Calculated properties

formula, symmetry, system, functional, remark, result
TiSe2, P63mc, "+1.6% biaxial strain in the (0001) plane, other dimensions held", OFR2, -, average DOS within approximately ±0.2 eV of the Fermi level 0.281 states/eV per atom
Ta5Pt, #65, cell parameters taken from V5Pt, r2SCAN, -, average DOS within approximately ±0.2 eV of the Fermi level 0.491 states/eV per atom
delafossite PtCoO2, -, shear strain of +1.5% between the [1-100] and [11-20] directions, r2SCAN+SOC, -, average DOS within approximately ±0.2 eV of the Fermi level 0.113 states/eV per atom; strain-induced change in total energy 0.766 meV atom⁻¹; shear stress component 1.621 GPa
CuIr3, #65, uniaxial strain ε = +1.2% along [100], TASK, -, average DOS within approximately ±0.2 eV of the Fermi level 1.376 states/eV per atom; mean magnitude of the group velocity on the Fermi surface 3.509 10⁵ m/s
CuYSn, P63mc, -, PBEsol, -, average DOS within approximately ±0.2 eV of the Fermi level 0.162 states/eV per atom
TiCoAl5, #123, -, PBEsol, -, average DOS within approximately ±0.2 eV of the Fermi level 0.397 states/eV per atom
La3Ag, #123, -, HSE06, -, average DOS within approximately ±0.2 eV of the Fermi level 1.175 states/eV per atom; mean magnitude of the group velocity on the Fermi surface 2.974 10⁵ m/s
YFe2GeSi, #107, -, rMS-RPBEl, -, average DOS within approximately ±0.2 eV of the Fermi level 0.510 states/eV per atom; spin polarization ratio near the Fermi energy -32.27 %; highest spin magnetic moment among all atomic sites 0.950 μB
TaMoS3Te, #156, (0001) plane strained biaxially by -2%, LDA, -, average DOS within approximately ±0.2 eV of the Fermi level 0.869 states/eV per atom; highest spin magnetic moment among all atomic sites 0.000 μB
LuGeTe, #129, cell parameters taken from ScGeTe, PBEsol, -, "average DOS within approximately ±0.2 eV of the Fermi level 0.447 states/eV per atom; polarization-averaged intraband plasma energy 5.427 eV; ω_p (basal plane) 6.187 eV; Drude plasma energy ħω_p along the c axis 3.436 eV; product of resistivity and electron mean free path, averaged over directions 13.19 10⁻¹⁶ Ω m²; basal-plane ρλ 10.68 10⁻¹⁶ Ω m²"
Pt2ZnGa2, #164, -, HSE12s, -, average DOS within approximately ±0.2 eV of the Fermi level 0.232 states/eV per atom
VTaSi, #129, cell parameters taken from HfTaSi, HSE06, -, average DOS within approximately ±0.2 eV of the Fermi level 0.594 states/eV per atom
MoIr, #123, -, HSE06, -, average DOS within approximately ±0.2 eV of the Fermi level 0.359 states/eV per atom; mean magnitude of the group velocity on the Fermi surface 9.725 10⁵ m/s
Ta2WSiC4, P3m1, +0.8% biaxial strain in the (0001) plane, r2SCAN+SOC, -, average DOS within approximately ±0.2 eV of the Fermi level 0.471 states/eV per atom; strain-induced change in total energy 1.697 meV atom⁻¹; ⟨σ_∥⟩ (tension positive) 2.639 GPa
NiP2, #58, -, LDA, -, average DOS within approximately ±0.2 eV of the Fermi level 0.237 states/eV per atom
NbV2B6, #191, -, MS2, -, average DOS within approximately ±0.2 eV of the Fermi level 0.416 states/eV per atom
BaIr2B2, #70, -, HSE12s, -, average DOS within approximately ±0.2 eV of the Fermi level 0.150 states/eV per atom
Ti2CN, #58, cell parameters taken from Zr2CN, WC, -, average DOS within approximately ±0.2 eV of the Fermi level 0.434 states/eV per atom
Ti2MoAlN2, #44, at 4 GPa, PBEsol, -, average DOS within approximately ±0.2 eV of the Fermi level 0.636 states/eV per atom
LaPdGa2Al4, #123, -, r2SCAN+SOC, -, average DOS within approximately ±0.2 eV of the Fermi level 0.211 states/eV per atom
Zn4HgO5, I4/m, -, LDA, -, average DOS within approximately ±0.2 eV of the Fermi level 0.075 states/eV per atom; polycrystalline shear modulus in the Voigt-Reuss-Hill approximation 68.20 GPa; VRH Young's modulus 183.3 GPa; elastic stiffness c11 277.8 GPa; elastic stiffness c12 152.0 GPa; elastic stiffness c13 152.7 GPa
CrMn2Ga, #225, (001) plane strained biaxially by +2.4%, SOGGA, doubtful, average DOS within approximately ±0.2 eV of the Fermi level 0.858 states/eV per atom; mean magnitude of the group velocity on the Fermi surface 1.910 10⁵ m/s; spin polarization ratio near the Fermi energy -82.26 %; highest spin magnetic moment among all atomic sites 1.063 μB; strain-induced change in total energy 11.50 meV atom⁻¹; ⟨σ_∥⟩ (tension positive) 6.505 GPa
LaAu2Cu2, #139, -, PBEsol+SOC, -, average DOS within approximately ±0.2 eV of the Fermi level 0.441 states/eV per atom
Sc2SbBi, #194, (0001) plane strained biaxially by +1%, LDA, -, average DOS within approximately ±0.2 eV of the Fermi level 0.240 states/eV per atom; strain-induced change in total energy 1.660 meV atom⁻¹; ⟨σ_∥⟩ (tension positive) 1.022 GPa
TaVFe4Ga2, I4/mmm, -, r2SCAN, -, average DOS within approximately ±0.2 eV of the Fermi level 0.123 states/eV per atom
Nb2Ta, #12, uniaxial strain ε = +0.5% along [100], PBEsol, doubtful: it relaxed to a cell whose proportions differ from the given one's by over 8%, average DOS within approximately ±0.2 eV of the Fermi level 1.418 states/eV per atom; mean magnitude of the group velocity on the Fermi surface 4.703 10⁵ m/s; strain-induced change in total energy 0.210 meV atom⁻¹; longitudinal stress in uniaxial tension (+) or compression (−) 0.619 GPa
Y2SbSe, #123, -, SCAN, -, average DOS within approximately ±0.2 eV of the Fermi level 0.348 states/eV per atom; mean magnitude of the group velocity on the Fermi surface 7.317 10⁵ m/s
CuNiO2, #12, -, N12, -, average DOS within approximately ±0.2 eV of the Fermi level 0.322 states/eV per atom; mean magnitude of the group velocity on the Fermi surface 2.437 10⁵ m/s; spin polarization ratio near the Fermi energy 89.71 %; highest spin magnetic moment among all atomic sites 1.046 μB
Y4CuZn, P4/mmm, on the lattice of Y4AgZn, HSE06, -, average DOS within approximately ±0.2 eV of the Fermi level 0.692 states/eV per atom
In5N4P, #160, uniaxial strain ε = -2.25% along [0001], optB88-vdW, -, average DOS within approximately ±0.2 eV of the Fermi level 0.069 states/eV per atom
Sc4RhIn, #123, cell parameters taken from Hf4RhIn, HSE06, -, average DOS within approximately ±0.2 eV of the Fermi level 0.376 states/eV per atom; spin polarization ratio near the Fermi energy 11.45 %; highest spin magnetic moment among all atomic sites 0.579 μB
TaIr2Ni, #123, -, HSE06, -, average DOS within approximately ±0.2 eV of the Fermi level 0.628 states/eV per atom; mean magnitude of the group velocity on the Fermi surface 3.594 10⁵ m/s; polycrystalline shear modulus in the Voigt-Reuss-Hill approximation 153.8 GPa; VRH Young's modulus 396.9 GPa; elastic stiffness c11 456.6 GPa; elastic stiffness c12 236.6 GPa